(010)-oriented wolframite-type magnesium molybdate surface, 11.4 Å thick film by WC (remark: doubtful: it includes the strain energy of another functional's geometry) => surface energy per unit area 0.6 J/m²